First-principles data

Task: estimate the DFT (PBEsol) result for Na3ZnCl5 (I4/mcm).
Answer: enthalpy of formation -1.5 eV/atom

Task: estimate the PET-OMAD-S (machine-learned potential) result for rutile GeO2 (P42/mnm, no. 136) (-4.5% uniaxial strain along [001]).
Answer: elastic strain energy 27.14 meV atom⁻¹ and tension-positive uniaxial stress -20.94 GPa

Task: estimate the r2SCAN meta-GGA result for ZrTi2CN2 (I4/mmm, no. 139) (-1.5% biaxial strain in the (110) plane).
Answer: length of lattice vector a 3.137 Å, c lattice constant 12.86 Å, crystallographic density Dx 5.955 g cm⁻³, mean nearest-neighbor separation 2.088 Å, shortest Zr nearest-neighbour distance 2.193 Å and distance from zirconium to the furthest atom in its first coordination sphere 2.243 Å

Task: estimate the PET-OMat-S+D3(BJ) (machine-learned potential) result for Al4Te2SeS (P3m1) (-0.8% biaxial strain in the (0001) plane).
Answer: elastic strain energy 1.030 meV atom⁻¹ and mean in-plane stress (negative in compression) -0.789 GPa

Q: What does HSE06@PBE give for 8H-ZnS (P63mc, no. 186)?
A: The calculated energy gap is 3.3 eV.
As measured, it has a band gap of 3.83 eV (8H).

Task: estimate the r2SCAN meta-GGA result for Hg4SeTe3 (P3m1, no. 156) (remark: without LO-TO splitting).
Answer: highest Γ-point phonon frequency 159 cm-1

Task: estimate the DFT (PBEsol) result for a sheet of GeSSe (-1.5% biaxial strain in its plane) (remark: doubtful: the k-mesh, or the interpolation on it, may be too coarse).
Answer: work function 5.7 eV

Task: estimate the DFT (PBEsol) result for a sheet of MgCl2.
Answer: average in-plane Young's modulus Y2D 38.29 N/m